crystal & system & functional & remark & result \\
\hline
F-doped Σ5 (310)[001] symmetric tilt grain boundary of bcc W & substitutional at a W site 1.2 Å from the GB plane, one solute per 0.79 nm² & DFT (r2SCAN) & this method missed its lab check & segregation energy from a substitutional site in bulk W (negative if bound) -2.05 eV \\
Si (Fd-3m) doped with 1.85 at.% substitutional Bi (9.2×10²⁰ cm⁻³) & periodic neutral impurities, r2SCAN lattice of the undoped host, spin-orbit coupling neglected & DFT (r2SCAN) & not checked against measurements & Fermi level above the conduction band edge (undoped host with as many electrons in rigid bands) 0.260 eV; density of states at the Fermi level (undoped host with as many electrons in rigid bands) 6.4e+21 per eV per cm³ \\